| Formula | Case | Theory | Remark | Initial-state contribution to the O 1s binding energy shift from the average over O atoms in the defect-free film [eV] | Change in the atom's initial-state O 1s binding energy on introducing the defect [eV] |
|---|---|---|---|---|---|
| amorphous InGaZnO4 | O atom (bonded to 1 In, 1 Ga and 1 Zn; 3.39 Å from the defect) at interstitial H (charge -1; as a hydroxyl; nearest metals Ga at 2.2 Å, Ga at 2.5 Å, Ga at 2.7 Å, Zn at 2.8 Å and In at 3.0 Å) | DFT-r2SCAN | not checked against measurements; a learned potential made the glass; metals trap two of the electrons, and in HSE06 such forms are almost never as stable as charge +1; includes a lasting rearrangement of the glass; without the cell's charged background, about 0.2 eV higher per unit of positive charge; with the core hole its sign may differ | -0.90 | -0.33 |